[r²SCAN] Ni2CoPtAl4 (space group P4/mmm): density of states within about 0.2 eV of the Fermi energy = 0.441 states/eV per atom